Computed values

GGA-PBEsol gives Sn<sub>8</sub>AuPd (space group C222) (-0.75% biaxial strain in the (001) plane) a density of states within about 0.2 eV of the Fermi level of 0.373 states/eV per atom and a mean in-plane stress, positive in tension of -1.004 GPa.
PW91 predicts that HfZrNb2O8 (space group Pmm2) (-0.5% biaxial strain in the (001) plane) has a volume of 11.0 Å³ per atom.
PBE0@PBE gives yellow-phase SnCsI<sub>3</sub> a calculated band gap of 3.30 eV.
PBE+D3(BJ) predicts that ZrSn3S3Se5 (space group Pm) has a volume of 24.4 Å³ per atom.